Computed values

Crystal & Space group & System & Functional & Calculated energy gap [eV] \\
\hline
WS$_{3}$ (tungsten trisulfide) & P4/ncc, tetragonal & - & HSE & 1.50 \\
Y2OSe2 & - & sheet & r²SCAN & 0.39 \\
MnFeCo2 & Imm2 & +2.4% biaxial strain in the (001) plane & GGA-PBEsol & 0.00 \\
Si$_{4}$Ge$_{3}$C & P$\bar{4}$3m, cubic & +3% biaxial strain in the (001) plane & r2SCAN+rVV10 & 0.00 \\
ordered Si$_{0.5}$Ge$_{0.5}$O$_{2}$ & P2$_{1}$, monoclinic & +3% biaxial strain in the (001) plane, other dimensions held & HSE & 6.05 \\
SrCu2N2 & P2/m & - & GGA-PBEsol & 0.00 \\
Pb$_{2}$SbPO$_{6}$ & Fm$\bar{3}$m, cubic & on the lattice of Ba2SbPO6 & PBE0@PBE & 3.59 \\
Cu$_{2}$InGaO$_{4}$ & P$\bar{3}$m1, trigonal & +2.4% biaxial strain in the (0001) plane & PBE0 & 2.32 \\